Computed values

| Formula | Symmetry | System | Functional | Remark | Result |
|---|---|---|---|---|---|
| hydroxylated m-HfO₂(-111) with 2.3 terminal and 2.3 bridging OH per nm² | - | reaction O-H* + SiH2Me2 → O-SiHMe2* + H2 (first ligand exchange), in-plane supercell area of 1.31 nm² | r2SCAN+rVV10 | this method missed its lab check on barriers; a higher saddle may lie on the way; other bonds change too | activation energy E_a measured from the adsorbed state 0.79 eV; saddle-point energy relative to the reactant asymptote 0.04 eV; reverse barrier from the adsorbed products 0.84 eV; overall E_a (max. rise from any state to a later state, incl. desorption) 0.79 eV |
| gaseous PdF3 | - | name: palladium trifluoride | binary-encounter-Bethe (BEB) theory on G0W0 levels//ωB97X-D3(BJ) | not checked against measurements | peak total electron-impact ionisation cross-section 8.68 Å²; E(σ_max) for electron-impact ionization 110 eV |
| amorphous InGaZnO₄ surface with 6.9 OH groups per nm² | - | loss peak (mostly the O-H stretch of weakly hydrogen-bonded OH bonded to Ga) in the infrared difference spectrum (after less before, reacting groups only, field normal to the surface, 20 cm-1 line width) of the step O-H* + O-AlMe2* → (O)2AlMe* + CH4 (earlier: AlMe3 monomer binds at O-H and loses Me as CH4), in-plane cell area of 1.2 nm² | r2SCAN+rVV10 | such values missed their lab check in r2SCAN+rVV10; one small patch, and a learned potential made the glass; noisy force constants; the product may have lower forms | band position (harmonic approximation) 3763 cm⁻¹ |
| unsupported 6-cation-layer (001) slab cleaved from ferroelectric o-Hf₀.₅Zr₀.₅O₂ (Pca21) | - | P ∥ c, Hf/Zr layer-ordered, 1×2 supercell, passivated by 2 OH⁻ on the +P face and 2 H⁺ on the −P face, 1 Be_Hf + 1 V_O per 53 Å², dopants in the central layers | one-shot HSE06 on r2SCAN+rVV10 orbitals and geometries | not checked against measurements; the doped film is only metastable; includes a rearrangement of a face | dopant solution energy per Be atom, wurtzite BeO consumed and monoclinic HfO₂ released 1.747 eV per Be |
| osmium | #194 | unsupported (0001) film with a thickness of 0.65 nm, made, 3-atomic-layer slab, ordered O adsorption on the top side at a coverage of 7.7 × 10¹⁴ atoms/cm², conduction along [1-100] at 300 K | RPBE on rescaled r2SCAN geometries | not checked against measurements | width-normalized ballistic conductance at ΔE_F = -0.2 eV 9.53 G₀/nm; width-normalized ballistic conductance at ΔE_F = -0.1 eV 9.25 G₀/nm; width-normalized ballistic conductance at ΔE_F = +0.1 eV 9.04 G₀/nm; width-normalized ballistic conductance at ΔE_F = +0.2 eV 8.65 G₀/nm |
| Cu2O | Pn-3m | interstitial Pt | r2SCAN meta-GGA | - | shortest Pt–O separation, defect charge 0 2.05 angstrom |
| the second transition state in the aqueous cleavage of the Si-O bond of Si(NH2)2(OH)-OSiH3 (a cluster model of silicon oxynitride) by HF with H3PO4 | - | 3 further explicit waters, etchant at 1 mol/L, its parts already together, associative path; at this point: H transfer | ωB97M-V/SMD//B3LYP-D4 | - | WBI(Si–O_leaving) 0.71; IAO atomic charge at the Si centre 1.88 e; IAO-derived partial atomic charge on the O being displaced -1.02 e |
| first transition state in the aqueous cleavage of the Sc-O bond of Sc(OH)2(H2O)-OSi(OH)3 (a cluster model of a silicate of Sc) by H3PO4 | - | 3 further explicit waters, etchant at 1 mol/L, a path on which the metal first binds the new group; at this point: Sc-O forms | B3LYP-D4/C-PCM | - | distance between the central Sc and the leaving O 1.932 angstrom; unsigned wavenumber of the imaginary mode 103 cm⁻¹; forming Sc–O bond distance 2.851 angstrom; ∠(incoming group···central atom–leaving group) 91 degrees |